Simulation summary

Compound & Space group & Case & Method & Remark & Ionization potential [eV] \\
\hline
W4SSe7 & Cm & sheet, 1 layer & HSE06@PBE & doubtful & 5.19 \\
AgGaNBr & R3m & (11-20) surface, 10.0 Å film & PBE0+D3(BJ)-ATM & - & 7.32 \\
CuPt-ordered InGaSb$_{2}$ & R3m, rhombohedral & (11$\bar{2}$0) face, 9.1 Å film & PBE+D3(BJ) & - & 4.56 \\
tetragonal NbN (niobium mononitride) & I4$_{1}$md, tetragonal & (110) face, 5.1 Å film & PBE & - & 3.00 \\
zinc-blende cuprous chloride & F$\bar{4}$3m, cubic & (110) face, 5.6 Å film & HSE06 & - & 6.48 \\
tetragonal Mg$_{4}$SiGe & P4/mmm, tetragonal & (101) face, 10.9 Å film & r²SCAN & - & 3.37 \\
trigonal AlBN$_{2}$ & P3m1, trigonal & (11$\bar{2}$0) face, 10.0 Å film & WC & - & 5.09 \\
rhombohedral Ca$_{2}$PI & R$\bar{3}$m, rhombohedral & (11$\bar{2}$0) face, 12.9 Å film & LDA & - & 4.09 \\
Pb$_{2}$Pt$_{2}$S$_{3}$Se$_{5}$ & - & atomically thin sheet & PBE & doubtful & 5.73 \\
monoclinic hafnia & - & (010) face, 5.2 Å film & PBE & doubtful: the cell's symmetry or starting geometry may have kept it from a lower structure & 3.90 \\
Cd$_{2}$SbPO$_{6}$ & - & atomically thin sheet & PBEsol & doubtful & 6.40 \\
monoclinic PbCd$_{4}$S$_{5}$ & C2/m, monoclinic & (010) face, 5.8 Å film & PBE0@PBE & doubtful & 5.66 \\